DFT results

| Crystal | Symmetry | System | Theory | Result |
|---|---|---|---|---|
| yttrium scandium indium nitride YSc<sub>2</sub>InN<sub>4</sub> | P4mm | -0.75% biaxial strain in the (001) plane | DFT-PBEsol | total energy per atom referenced to zero strain 1.540 meV per atom; average of the two in-plane principal stresses (tension taken as positive) -2.596 GPa |
| In<sub>2</sub>SeS | Pm | -1% uniaxial strain along [100] | PBE+D3(BJ) | atomic volume 27.6 Å3/atom |
| wurtzite SiGe | - | +2.4% uniaxial strain along [11-20], other dimensions held | BLYP | lowest optical phonon frequency at Γ (imaginary shown as negative) 75.13 cm^-1 |
| indium gallium aluminum phosphide InGa<sub>2</sub>AlP<sub>4</sub> | Pm | - | PET-OMat-S (machine-learned potential) | atomic volume 22.2 Å3/atom |
| SnSi<sub>5</sub>Ge<sub>6</sub> | P-4m2 | - | PET-OMAD-S (machine-learned potential) | atomic volume 22.3 Å3/atom |
| CaHgSTe | P4/mmm | at 1.5 GPa | SevenNet-0 (machine-learned potential) | atomic volume 27.1 Å3/atom |
| intermetallic Nb<sub>2</sub>TiRe | P2/m | +2.4% biaxial strain in the (001) plane, other dimensions held | DFT-PBEsol | N(E) within ~0.2 eV of E<sub>F</sub> 1.053 states/eV per atom; total energy per atom referenced to zero strain 25.75 meV per atom; average of the two in-plane principal stresses (tension taken as positive) 10.01 GPa |
| titanium niobium sulfide TiNbS<sub>4</sub> | - | two-dimensional crystal, on the lattice of CoNbS4 | DFT-PBE | N(E) within ~0.2 eV of E<sub>F</sub> 0.685 states/eV per atom; electron spin polarization in an energy window around E<sub>F</sub> 15.96 %; highest spin moment of any atom 0.154 μB |